Computed values

r2SCAN+rVV10 predicts that SiH4 adsorbed on graphite(0001) (coverage 0.77 per nm², intact) has a closest-contact distance between adsorbate Si and surface C atoms not bonded to each other of 3.43 Å and a largest change in Si-H bond length on adsorption of 0.003 Å.